DFT results

Calculations on tetragonal LaPdPtSb$_2$ in P4/nmm, No. 129 with r²SCAN yield a states at the Fermi level per eV per atom of its element (La 5d) of 0.34, a states at the Fermi level per eV per atom of its element (La 4f) of 0.082, a states at the Fermi level per eV per atom of its element (Pd 4d) of 0.19, a states at the Fermi level per eV per atom of its element (Pt 5d) of 0.15, a states at the Fermi level per eV per atom of its element (Sb 5s) of 0.023 and a states at the Fermi level per eV per atom of its element (Sb 5p) of 0.23.
With r2SCAN+rVV10, we obtain for triclinic KAg$_2$IrBr$_8$ in P-1, No. 2 a states at the Fermi level per eV per atom of its element (Ag 4d) of 0.53, a states at the Fermi level per eV per atom of its element (Ir 5d) of 0.73 and a states at the Fermi level per eV per atom of its element (Br 4p) of 0.44.
With r²SCAN, we obtain for ScRe2 in P63/mmc a states at the Fermi level per eV per atom of its element (Sc 3d) of 0.40 and a states at the Fermi level per eV per atom of its element (Re 5d) of 0.66.
Calculations on monoclinic Ba$_3$PAt$_2$ in C2/m, No. 12 with r2SCAN+rVV10 yield a states at the Fermi level per eV per atom of its element (Ba 5d) of 0.83, a states at the Fermi level per eV per atom of its element (P 3p) of 0.056 and a states at the Fermi level per eV per atom of its element (At 6p) of 0.034.
Calculations on tetragonal VRuAg$_2$ in P4/nmm, No. 129 with r²SCAN yield a states at the Fermi level per eV per atom of its element (V 3d) of 0.59, a states at the Fermi level per eV per atom of its element (Ru 4d) of 0.63 and a states at the Fermi level per eV per atom of its element (Ag 4d) of 0.052.
Calculations on trigonal Pd$_7$Au$_2$ in P-31m, No. 162 with r²SCAN yield a states at the Fermi level per eV per atom of its element (Pd 4d) of 1.23 and a states at the Fermi level per eV per atom of its element (Au 5d) of 0.26.
With r²SCAN, we obtain for Ta2PtC in R-3m a states at the Fermi level per eV per atom of its element (Ta 5d) of 0.65, a states at the Fermi level per eV per atom of its element (Pt 5d) of 0.69 and a states at the Fermi level per eV per atom of its element (C 2p) of 0.080.
Calculations on triclinic Ba$_{13}$Bi$_{11}$O$_{36}$ in P-1, No. 2 with r²SCAN yield a states at the Fermi level per eV per atom of its element (Ba 5d) of 0.007, a states at the Fermi level per eV per atom of its element (Bi 6s) of 0.16, a states at the Fermi level per eV per atom of its element (Bi 6p) of 0.017 and a states at the Fermi level per eV per atom of its element (O 2p) of 0.15.
Calculations on tetragonal CoPt in P4/nmm, No. 129 with r²SCAN yield a states at the Fermi level per eV per atom of its element (Co 3d) of 1.03 and a states at the Fermi level per eV per atom of its element (Pt 5d) of 0.47.
Calculations on cubic MgAgAuAl in F-43m, No. 216 with r²SCAN yield a states at the Fermi level per eV per atom of its element (Ag 4d) of 0.037, a states at the Fermi level per eV per atom of its element (Au 5d) of 0.059 and a states at the Fermi level per eV per atom of its element (Al 3p) of 0.39.
Calculations on monoclinic SrRhPb in C2/m, No. 12 with r²SCAN yield a states at the Fermi level per eV per atom of its element (Sr 4d) of 0.20, a states at the Fermi level per eV per atom of its element (Rh 4d) of 0.60, a states at the Fermi level per eV per atom of its element (Pb 6s) of 0.030 and a states at the Fermi level per eV per atom of its element (Pb 6p) of 0.42.
Calculations on tetragonal NiFeN in P4/mmm, No. 123 with r²SCAN yield a states at the Fermi level per eV per atom of its element (Ni 3d) of 0.59, a states at the Fermi level per eV per atom of its element (Fe 3d) of 0.82 and a states at the Fermi level per eV per atom of its element (N 2p) of 0.21.